Computed values

revPBE+D3 predicts that Fe4O5 [#63] (remark: D3 may have made this false) has a formation energy from the elements of -1.07 eV/atom. RPA gives NiO [#225] (using the r2SCAN+U-optimized structure) (remark: from ferromagnetic fcc Ni and O₂ molecules) a formation energy from the elements of -1.13 eV/atom. Experiment gives it a formation enthalpy of -244.35 kJ/mol (298 K).